At the AM05 level, Pb3Se4 (space group C2/m) shows a DOS within ~0.2 eV of E_F of 0.547 states/eV per atom. At the GFN1-xTB (tight binding) level, Bi2Te5 (space group C2/m) (remark: without LO-TO splitting) shows a highest Γ-point phonon frequency of 190 cm-1. At the PBEsol level, GaTaTiC (space group P-3m1) (biaxially strained by +3% in the (0001) plane) shows a DOS within ~0.2 eV of E_F of 0.334 states/eV per atom, an energy difference ΔE with respect to the unstrained lattice of 26.42 meV atom⁻¹ and a mean biaxial stress (tension positive) of 9.859 GPa. At the PBEsol level, Ba2Ag5BiSe5S (space group Cm) shows a wavenumber of the lowest-lying optical phonon at the Brillouin zone centre (negative if imaginary) of 19.88 cm-1.